Relaxed structures from a DFT study of these cases:
- solid V(C5H5)2F; molecular crystal
- gaseous V(C5H5)2F

They can include metastable forms, forms that only their symmetry keeps from distorting, and reference structures, such as a clean host or a free molecule. Many lattices were held, and may come from another functional.

The crystal (V(C5H5)2F, net moment 8 μB), relaxed in rev-vdW-DF2 with the lattice free:
{"group": "P2/c", "cell": {"a": 14.148, "b": 6.343, "c": 9.677, "beta": 105.37}, "sites": [["C", "4g", 0.0879, 0.0938, 0.1851], ["C", "4g", 0.0945, 0.2712, 0.0973], ["C", "4g", 0.1327, 0.1488, 0.3308], ["C", "4g", 0.1434, 0.4337, 0.1894], ["C", "4g", 0.1673, 0.3599, 0.3336], ["C", "4g", 0.3326, 0.1243, 0.7021], ["C", "4g", 0.3576, 0.0547, 0.5762], ["C", "4g", 0.3664, 0.3356, 0.7287], ["C", "4g", 0.4064, 0.2199, 0.5246], ["C", "4g", 0.4116, 0.395, 0.619], ["F", "2e", 0, 0.339, 0.75], ["F", "2f", 0.5, 0.1738, 0.25], ["H", "4g", 0.0532, 0.0575, 0.6509], ["H", "4g", 0.0653, 0.2832, 0.9813], ["H", "4g", 0.139, 0.047, 0.4234], ["H", "4g", 0.1549, 0.4062, 0.6568], ["H", "4g", 0.2041, 0.4494, 0.4287], ["H", "4g", 0.2959, 0.0302, 0.7665], ["H", "4g", 0.3467, 0.1047, 0.0331], ["H", "4g", 0.3596, 0.4357, 0.817], ["H", "4g", 0.4357, 0.2128, 0.4311], ["H", "4g", 0.4462, 0.4529, 0.1139], ["V", "2e", 0, 0.3571, 0.25], ["V", "2f", 0.5, 0.1301, 0.75]]}

A free molecule (10 C, 1 F, 10 H and 1 V atoms, net moment 2 μB), relaxed in rev-vdW-DF2:
22
pbc="F F F"
H 1.413 1.654 2.405
H -1.266 1.431 2.336
H 2.312 2.053 -0.096
H -2.036 1.603 -0.254
H 0.174 1.997 -1.758
H 1.531 -1.554 -2.086
H -0.827 -0.272 -2.454
H 1.353 -2.94 0.211
H -2.464 -0.932 -0.409
H -1.113 -2.611 1.231
F 1.608 -0.748 1.521
C 0.79 1.765 1.523
C -0.615 1.605 1.483
C 1.271 1.938 0.197
C -1.018 1.686 0.118
C 0.148 1.891 -0.676
C 0.655 -1.624 -1.446
C -0.583 -0.941 -1.633
C 0.545 -2.386 -0.259
C -1.447 -1.287 -0.553
C -0.744 -2.183 0.302
V 0.313 -0.146 0.296

A free molecule (10 C, 1 F, 10 H and 1 V atoms, net moment 2 μB), relaxed in rev-vdW-DF2:
22
pbc="F F F"
H 1.54 -1.504 -2.214
H 2.022 1.14 -2.266
H -1.072 -1.851 -1.587
H -0.271 2.448 -1.759
H -2.188 0.591 -1.297
H 0.018 1.966 2.381
H 1.829 0.003 2.679
H -2.186 0.885 1.238
H 0.757 -2.304 1.811
H -1.726 -1.753 0.877
F 2.225 0.66 0.238
C 0.806 -0.718 -2.056
C 1.049 0.68 -2.122
C -0.564 -0.898 -1.708
C -0.147 1.369 -1.813
C -1.153 0.391 -1.559
C -0.129 0.919 2.129
C 0.812 -0.127 2.321
C -1.279 0.351 1.511
C 0.265 -1.335 1.825
C -1.037 -1.041 1.324
V 0.431 0.128 0.046
